Computed values

Compound  System  Functional  Remark  Result
the gas-phase reaction [InMe2(OH)]2 → 2 InMe2(OH)  -  a collision-limit estimate on r2SCAN-D4//PBE0-D3(BJ)  not checked against measurements  log10 of an upper bound on the high-pressure rate constant in s⁻¹ (200 °C) -2.2; log10 of an upper bound on the high-pressure rate constant in s⁻¹ (300 °C) 1.7; log10 of an upper bound on the high-pressure rate constant in s⁻¹ (400 °C) 4.4
gas-phase reaction [BH2(NMe2)]2 → 2 BH2(NMe2)  -  a collision-limit estimate on ωB97M-V//PBE0-D3(BJ)  not checked against measurements  log10 of an upper bound on the high-pressure rate constant in s⁻¹ (200 °C) 11.1; log10 of an upper bound on the high-pressure rate constant in s⁻¹ (300 °C) 12.6
gas-phase reaction Rh(thd)(C2H4)2 → Rh(C2H4)2 + thd  thd: 2,2,6,6-tetramethyl-3,5-heptanedionato  a collision-limit estimate on r2SCAN-D4//PBE0-D3(BJ)  not checked against measurements  log10 of an upper bound on the high-pressure rate constant in s⁻¹ (200 °C) -20.1; log10 of an upper bound on the high-pressure rate constant in s⁻¹ (300 °C) -12.7; log10 of an upper bound on the high-pressure rate constant in s⁻¹ (400 °C) -7.6
gas-phase reaction RhF3 → RhF2 + F  -  a collision-limit estimate on ωB97M(2)//PBE0-D3(BJ)  not checked against measurements  log10 of an upper bound on the high-pressure rate constant in s⁻¹ (200 °C) -11.4; log10 of an upper bound on the high-pressure rate constant in s⁻¹ (300 °C) -6.7; log10 of an upper bound on the high-pressure rate constant in s⁻¹ (400 °C) -3.3